{"formula": "TaTiSiC3", "sg": "P3m1, no. 156", "xc": "PET-OMat-S (machine-learned potential)", "shear modulus (Hill average) [GPa]": 68.39, "Young's modulus (Hill average) [GPa]": 181.2, "elastic constant C11 [GPa]": 288.1, "elastic constant C12 [GPa]": 95.81, "elastic constant C13 [GPa]": 114.7, "elastic constant C33 [GPa]": 333.4}
{"formula": "calcium chromium arsenide CaCr2As2", "sg": "P-3m1, no. 164", "xc": "PET-OMat-S (machine-learned potential)", "remark": "not the ground state", "shear modulus (Hill average) [GPa]": 28.74, "Young's modulus (Hill average) [GPa]": 71.83, "elastic constant C11 [GPa]": 71.41, "elastic constant C12 [GPa]": 28.40, "elastic constant C13 [GPa]": 32.60, "elastic constant C33 [GPa]": 109.5}